Calculations on PtTi2 (I4/mmm) with DFT (PBEsol) yield a DOS within ~0.4 eV of EF of 0.731 states/eV per atom.